Simulation summary

formula; case; functional; remark; result
aminated m-HfO2(001) with 3.8 bridging NH2/nm² and 3.8 bridging OH/nm²; "O atom (bonded to 2 H, and to Hf of the surface; donating an H bond to O) of intact adsorbed H2O, surface concentration Γ = 0.95 nm⁻²"; HSE06 ΔSCF on r²SCAN+rVV10 geometries; "its lab check passed, but had no case like this; the surface is metastable, as it has a lower form; at best metastable, as a reacted form is lower"; "core-level O 1s binding energy (from the vacuum level of the adsorbate-free surface, calibrated to one measured line) 538.64 eV; core-level O 1s binding-energy shift (relative to the substrate's own line) 3.95 eV"
Si(100)-(2×1), with one OH and one H on each dimer, and every OH on the same side of the row; "surface O atom (bonded to H and Si, and to Ti of the adsorbate; donating an H bond to O; 0.1 Å above the adsorbate-free surface's top heavy atom) beside intact adsorbed TiI4, coverage 0.85 per nm²"; r²SCAN ΔSCF on r²SCAN+rVV10 geometries; "its lab check passed, but had no case like this; the surface is metastable, as it has a lower form"; core-level O 1s binding energy (from the vacuum level of the adsorbate-free surface, calibrated to one measured line) 536.99 eV
α-cristobalite SiO2(101) with 4.9 single silanols per nm²; "O atom (in C5CrO5; bonded to C) of the adsorbed product of the step Cr(CO)6 → Cr(CO)5* + CO, coverage 0.61 per nm²"; r²SCAN ΔSCF on r²SCAN+rVV10 geometries; "its lab check passed, but had no case like this; the product may have lower forms"; "core-level O 1s binding energy (from the vacuum level of the adsorbate-free surface, calibrated to one measured line) 538.25 eV; core-level O 1s binding-energy shift (relative to the substrate's own line) 0.28 eV; initial-state part of the O 1s shift (relative to the substrate's own line) 0.81 eV; final-state (screening) part of the O 1s shift (relative to the substrate's own line) -0.53 eV"
uncovered (111) face of copper; O atom (bonded to H and O, and to Cu of the surface) of intact adsorbed HO2, surface concentration Γ = 1.14 nm⁻²; RPBE ΔSCF on r²SCAN+rVV10 geometries; at best metastable, as a reacted form is lower; core-level O 1s binding energy (from the Fermi level, calibrated to one measured line) 531.89 eV
hydroxylated (001) surface of anatase TiO2 with 4.7 terminal OH groups per nm²; "surface O atom (bonded to H and Ti, and to Zr of the adsorbate; donating an H bond to O; 0.1 Å below the adsorbate-free surface's top heavy atom) beside reacted Zr(NMe2)4 (turned into C8H26N4Zr (with H2 from the slab, on O)), surface concentration Γ = 0.78 nm⁻²"; r²SCAN ΔSCF on r²SCAN+rVV10 geometries; "its lab check passed, but had no case like this; the real surface's full reconstruction is left out; other products may be lower"; "core-level O 1s binding energy (from the vacuum level of the adsorbate-free surface, calibrated to one measured line) 536.98 eV; core-level O 1s binding-energy shift (relative to the substrate's own line) 1.33 eV; initial-state part of the O 1s shift (relative to the substrate's own line) 0.28 eV; final-state (screening) part of the O 1s shift (relative to the substrate's own line) 1.05 eV"
hydroxylated α-Al2O3(0001) slab carrying 15.3 bridging OH groups per square nanometer of surface; "surface O atom (bonded to 2 Al, and to Zr of the adsorbate; level with the adsorbate-free surface's top heavy atom; one of 3 alike) beside the adsorbed product of the step O-H* + (O)2ZrCl2* → (O)3ZrCl* + HCl (earlier: ZrCl4 binds at O-H and loses Cl as HCl, then the grafted group loses Cl as HCl to another O-H), surface concentration Γ = 0.73 nm⁻²"; r²SCAN ΔSCF on r²SCAN+rVV10 geometries; "its lab check passed, but had no case like this; the product may have lower forms"; "core-level O 1s binding energy (from the vacuum level of the adsorbate-free surface, calibrated to one measured line) 534.27 eV; core-level O 1s binding-energy shift (relative to the substrate's own line) 0.03 eV; initial-state part of the O 1s shift (relative to the substrate's own line) 0.19 eV; final-state (screening) part of the O 1s shift (relative to the substrate's own line) -0.16 eV"
Ti3AlC(001)/amorphous HfO2/Ti3AlC(001); "O atom (bonded to 4 Hf at 2.09 to 2.49 Å; 3.9 Å from the defect's centre; 4.2 Å into the amorphous HfO2 from the electrode's outer plane) at interstitial O (1.2 Å outside the electrode's outer plane) in a stack"; LAK ΔSCF on r²SCAN geometries; "atoms' shifts narrowly missed their lab check; one small model of the interface; includes a wider rearrangement of the stack; the stack's own moments are left out; the oxide's binding energies are probably too high"; core-level O 1s binding energy (from the Fermi level, calibrated to one measured line) 531.55 eV
OH-terminated amorphous InGaZnO4 (6.9 OH nm⁻²); "surface O atom (bonded to 2 Ga; 1.0 Å below the adsorbate-free surface's top heavy atom) beside the adsorbed product of the step O-H* + O-Ta(NMe2)4* → (O)2Ta(NMe2)3* + HNMe2 (earlier: Ta(NMe2)5 binds at O-H and loses NMe2 as HNMe2), surface concentration Γ = 0.86 nm⁻²"; PBEsol ΔSCF on r²SCAN+rVV10 geometries; "its lab check passed, but had no case like this; one small patch, and a learned potential made the glass; the surface is metastable, as it has a lower form; the product may have lower forms"; "core-level O 1s binding energy (from the vacuum level of the adsorbate-free surface, calibrated to one measured line) 535.03 eV; core-level O 1s binding-energy shift (relative to the substrate's own line) 0.38 eV"
Si0.5Ge0.5(100) surface with OH bound to the Si atom and H to the Ge atom of each dimer, on alternating sides of the row; "surface O atom (bonded to H, and to Al of the adsorbate; accepting an H bond from O; 1.0 Å above the adsorbate-free surface's top heavy atom) beside reacted AlMe2(OiPr) (turned into C5H14AlO2 (with OH from the slab, on Si)), surface concentration Γ = 0.82 nm⁻²"; PBEsol ΔSCF on r²SCAN+rVV10 geometries; "its lab check passed, but had no case like this; one random arrangement of the alloy; other products may be lower"; core-level O 1s binding energy (from the vacuum level of the adsorbate-free surface, calibrated to one measured line) 535.65 eV
bare β-Ga2O3(010); "surface O atom (bonded to 2 Ga, and to Hf of the adsorbate; 0.1 Å below the adsorbate-free surface's top heavy atom) beside the adsorbed product of the step Hf(NMe2)4 → Hf(NMe2)3* + NMe2*, coverage 0.73 per nm²"; PBEsol ΔSCF on r²SCAN+rVV10 geometries; "its lab check passed, but had no case like this; the surface is metastable, as it has a lower form; the product may have lower forms"; "core-level O 1s binding energy (from the vacuum level of the adsorbate-free surface, calibrated to one measured line) 536.88 eV; core-level O 1s binding-energy shift (relative to the substrate's own line) 0.46 eV"
amorphous Ta2O5 with 4.7 OH per nm²; "O atom (in C3H8AlO2; bonded to H and Al) of the adsorbed product of the step O-AlMe(OiPr)* + H2O → O-Al(OH)(OiPr)* + CH4 (earlier: AlMe2(OiPr) monomer binds at O-H and loses Me as CH4), coverage 0.79 per nm²"; PBEsol ΔSCF on r²SCAN+rVV10 geometries; "its lab check passed, but had no case like this; one small patch, and a learned potential made the glass; the surface is metastable, as it has a lower form; the product may have lower forms"; "core-level O 1s binding energy (from the vacuum level of the adsorbate-free surface, calibrated to one measured line) 535.85 eV; core-level O 1s binding-energy shift (relative to the substrate's own line) 0.51 eV"
wurtzite ZnO(10-10) hydroxylated to 3.0 terminal and 3.0 bridging OH plus 3.0 adsorbed H2O per nm²; "O atom (in C9H21O3Ti; bonded to C and Ti; accepting an H bond from O; one of 3 alike) of the adsorbed product of the step O-H* + Ti(OiPr)4 → O-Ti(OiPr)3* + iPrOH, surface concentration Γ = 0.75 nm⁻²"; HSE06 ΔSCF on r²SCAN+rVV10 geometries; "its lab check passed, but had no case like this; the product may have lower forms"; "core-level O 1s binding energy (from the vacuum level of the adsorbate-free surface, calibrated to one measured line) 535.88 eV; core-level O 1s binding-energy shift (relative to the substrate's own line) 0.93 eV"